{"compound": "monoclinic hafnium oxide", "space_group": "P2_1/c", "system": "Cu-on-Hf substitution, net spin 2 μB at charge +1 and 1 μB at charge 0", "method": "HSE06", "remark": "the same atoms are lower as another defect; the spin is unsure; such values missed their lab check", "effective phonon energy ħΩ in charge state +1, along the +1/0 configuration coordinate [meV]": 24, "lattice relaxation energy in charge state 0, starting from the relaxed structure of charge state +1 [eV]": 1.04, "Huang–Rhys factor in charge state 0, starting from the geometry of charge state +1": 31, "effective phonon energy ħΩ in charge state 0, along the +1/0 configuration coordinate [meV]": 28, "emission FWHM at 0 K for electron capture in charge state +1 [eV]": 0.47}